Simulation summary

| Compound | Case | Theory | Remark | Result |
|---|---|---|---|---|
| non-crystalline TiSi$_{2}$O$_{6}$ | one CH4 molecule, at one cell's bottleneck, in a ring of 4 Ti, 4 Si and 8 O atoms, centred 1.79 Å from the nearest atom of the undisturbed glass, closest contact H to O 2.20 Å, at the transition state | r2SCAN+rVV10 | a learned potential made the glass; bonds of the glass change | harmonic wavenumber of the guest with the glass held still (7th highest mode) 1370 cm-1; harmonic wavenumber of the guest with the glass held still (8th highest mode) 1350 cm-1; harmonic wavenumber of the guest with the glass held still (9th highest mode) 1320 cm-1; harmonic wavenumber of the guest with the glass held still (10th highest mode) 500 cm-1; harmonic wavenumber of the guest with the glass held still (11th highest mode) 460 cm-1; harmonic wavenumber of the guest with the glass held still (12th highest mode) 340 cm-1 |
| non-crystalline GeSe$_{2}$ | one HF molecule, lowest-energy interstitial site of one cell, centre 2.66 Å from the nearest pristine host atom, shortest contact with the host H···Se 2.13 Å, static configuration | r2SCAN+rVV10 | a learned potential made the glass | harmonic wavenumber of the guest with the glass held still (highest mode) 3200 cm-1; harmonic wavenumber of the guest with the glass held still (2nd highest mode) 640 cm-1; harmonic wavenumber of the guest with the glass held still (3rd highest mode) 630 cm-1; harmonic wavenumber of the guest with the glass held still (4th highest mode) 210 cm-1; harmonic wavenumber of the guest with the glass held still (5th highest mode) 130 cm-1; harmonic wavenumber of the guest with the glass held still (6th highest mode) 110 cm-1 |
| amorphous InGaZnO4 | one N2 molecule, at one cell's bottleneck, centred 1.98 Å from the nearest atom of the undisturbed glass, closest contact N to O 1.60 Å, at the transition state | r2SCAN+rVV10 | a learned potential made the glass; bonds of the glass change; the gas reacts beyond the saddle; the gas is partly an ion, which semilocal DFT favours; a lower path may be missing | harmonic wavenumber of the guest with the glass held still (highest mode) 1960 cm-1; harmonic wavenumber of the guest with the glass held still (2nd highest mode) 630 cm-1; harmonic wavenumber of the guest with the glass held still (3rd highest mode) 390 cm-1; harmonic wavenumber of the guest with the glass held still (4th highest mode) 370 cm-1; harmonic wavenumber of the guest with the glass held still (5th highest mode) 260 cm-1 |
| non-crystalline SiO$_{2}$ of normal mass density from a bond-switching simulation | one Xe atom, lowest-energy interstitial site of one cell, centre 2.8 Å from the nearest pristine host atom, shortest contact with the host Xe···O 3.04 Å, static configuration | r2SCAN+rVV10 | the glass is a bond-switching model | harmonic wavenumber of the guest with the glass held still (highest mode) 100 cm-1; harmonic wavenumber of the guest with the glass held still (2nd highest mode) 50 cm-1; harmonic wavenumber of the guest with the glass held still (3rd highest mode) 40 cm-1 |